Crystal; Space group; Case; Method; Remark; Result
one He atom on free-standing monolayer 1H-WS2 with a vacancy of one W and three of its S neighbours (cut from the upper face); -; -; transition-state theory on RPBE-D3(0) on r2SCAN+rVV10 geometries; "not checked against measurements; the defect has reconstructed, with an atom moved to another site; rough, by a factor of ten or more; no tunnelling"; "log₁₀ of the per-pore translocation rate in s⁻¹ from gas at 25 °C and 1 bar -26.4; log₁₀ of the per-pore translocation rate in s⁻¹ from gas at 400 °C and 1 bar -7.9"
surface reaction MoO₂Cl₂(a) → MoOCl₂(a) + O(a) on the Si termination of Mo₃Si(110) in the presence of 8.9 preadsorbed Si atoms per nm²; -; slab cell with a surface area of 1.35 nm²; rev-vdW-DF2; this method missed its lab check on clean surfaces' barriers; "ETS relative to the gas-phase reactant -2.11 eV; change in transition-state energy from the clean surface, with both energies relative to the gas 0.14 eV"
beta-Ga₂O₃; -; S–Zn complex (S_O–Zn_Ga), charge 0, spin 1/2, on the Ga site with 4 O at a mean 1.84 Å and the O site with 3 Ga at a mean 1.91 Å, about Cs symmetry, nucleus: O with 3 Ga at 1.84 to 1.95 Å, 2.89 Å from the atom with the most spin, mean of 2 alike; r2SCAN on HSE06 geometries; this charge is never the stable one; "¹⁷O nuclear quadrupole coupling e²Qq/h 4.98 MHz; site spin magnetisation (Voronoi-cell integration) 0.049 electrons"
orthorhombic ZrSi₂; Cmcm; Pᵢ diffusion, at the rate-limiting saddle point for three-dimensional migration, P adjacent to 2 Si and 3 Zr, while at equilibrium P replaces one Si and pushes it off its site; r²SCAN; -; "shortest phosphorus-silicon distance 2.14 Å; shortest phosphorus-zirconium distance 2.41 Å; P offset from the nearest ideal Si position 1.85 Å; P jump distance 2.04 Å"
gas-phase ligand exchange Rh(hfac)(CO)2 + BH3 → RhH(CO)2 + BH2OC(CF3)(CHC(CF3)(O)); -; hfac: hexafluoroacetylacetonate; transition-state theory with Eckart tunneling on PBE0-D3(BJ)//ωB97X-D3(BJ); "not checked against measurements; one step's saddle wasn't found in DFT; overstated, as the saddle lies below the reactants"; "decadic logarithm of the reaction rate constant in cm³ per molecule per second at 100 °C in the high-pressure limit -9.3; decadic logarithm of the reaction rate constant in cm³ per molecule per second at 200 °C in the high-pressure limit -9.8; decadic logarithm of the reaction rate constant in cm³ per molecule per second at 300 °C in the high-pressure limit -10.3; decadic logarithm of the reaction rate constant in cm³ per molecule per second at 400 °C in the high-pressure limit -10.8"
4H-SiC; P63mc; Be on Si's site next to Ti on Si's site, 4H polytype, charge -1, spin 1/2, on the hexagonal site of Si and the quasi-cubic site of Si, about C1 symmetry, nucleus: Si with 4 C at 1.86 to 1.90 Å, 1.86 Å from the atom with the most spin, the 3rd highest in isotropic coupling's size of 3 such; r2SCAN on HSE06 geometries; the isotropic part lacks core polarization; "Si-29 contact hyperfine constant 23.1 MHz; A_dip(²⁹Si) (A∥ = A_iso + 2A_dip) 0.58 MHz"
gaseous Ti(MeCp)H3; -; name: trihydrido(methylcyclopentadienyl)titanium; G0W0@ωB97X-D3(BJ)//ωB97X-D3(BJ); not checked against measurements; "binding energy of occupied level 7, counted from the highest, with levels of like energy grouped 14.0 eV; binding energy of occupied level 8, counted from the highest, with levels of like energy grouped 14.3 eV; binding energy of occupied level 9, counted from the highest, with levels of like energy grouped 15.0 eV; binding energy of occupied level 10, counted from the highest, with levels of like energy grouped 15.1 eV; binding energy of occupied level 11, counted from the highest, with levels of like energy grouped 17.3 eV; binding energy of occupied level 12, counted from the highest, with levels of like energy grouped 18.2 eV"
gaseous dimethyl ether (Me2O); -; "C atom (bonded to 3 H and O; one of 2 alike), isolated-molecule calculation"; all-electron r2SCAN ΔSCF on r2SCAN+rVV10 geometries; -; C 1s binding energy shift relative to C bonded to 4 H in gas-phase CH₄ 1.38 eV
elementary step SiH₂Cl₂* → SiH₂Cl* + Cl* on the Si termination of NbSi₂(10-12) at 16.3 nm⁻² F precoverage; -; slab cell with a surface area of 1.53 nm²; RPBE//rev-vdW-DF2; "the layer has a lower arrangement that the search missed; the barrier may be far too high, as the path may not begin at the reactant's lowest pose; the surface itself rearranges; counts from the reactant's rearranged layer; the top may be too high, as its layer is in a higher form than the reactant's; may include a further rebuilding of the surface"; ETS relative to the gas-phase reactant 6.35 eV
h-BN; -; Be-on-B substitution, at the measured lattice, charge 0, spin 1/2, about C2v symmetry, nucleus: N with 2 B at 1.41 Å and 1 Be at 1.54 Å, 2.69 Å from the atom with the most spin, mean of 2 alike; HSE; -; p contribution to the site's PAW-sphere spin magnetisation 0.038 electrons
a-Ga-Zn-O (cation ratio Ga:Zn = 1:5); -; "O atom (bonded to 4 Zn; 3.36 Å from the defect) at an O vacancy holding two H (charge 0; as two H on metals; the missing O was bonded to 1 Ga and 3 Zn; nearest metals Ga at 1.8 Å, Zn at 2.0 Å, Zn at 2.7 Å, Zn at 2.8 Å and Zn at 3.1 Å)"; HSE06 on r2SCAN geometries; "such values missed their lab check; a learned potential made the glass; the sign means little, as η is near 1"; C_Q (e²qQ/h) of ¹⁷O -1.79 MHz
reaction Rh(CH2CHCHCH2)(Cp)* + O* → Rh(CH2CHCCH2)(Cp)* + OH* on Rh(111) precovered with 10.2 O per nm²; -; slab cell with a surface area of 1.57 nm²; rev-vdW-DF2; "this method missed its lab check on clean surfaces' barriers; the barrier may be too high, as the path starts above the reactants' lowest state; the clean surface was searched harder than the layer; the clean surface's cell may differ in width; it binds differently on the clean surface"; change in transition-state energy from the clean surface, with both energies relative to the gas 2.50 eV